Calculated properties

LDA gives Au2SrSnO4 in P-3m1 (+2.4% equibiaxial strain in (10-10)) (remark: doubtful: the average over energy may be far from the value at the Fermi level itself, and can even change the other way) a DOS within ~0.2 eV of E_F of 0.693 states/eV per atom.

revTPSS gives alpha-ZrSi in Pnma a DOS within ~0.2 eV of E_F of 0.250 states/eV per atom.

GGA-PBEsol gives Ag2Cu2Al in R3m (+3.6% uniaxial strain parallel to [0001]) (remark: doubtful: the k-mesh, or the interpolation on it, may be too coarse) a DOS within ~0.2 eV of E_F of 0.298 states/eV per atom.

revPBE predicts that NbMoN2 in P-3m1 has a DOS within ~0.2 eV of E_F of 0.446 states/eV per atom.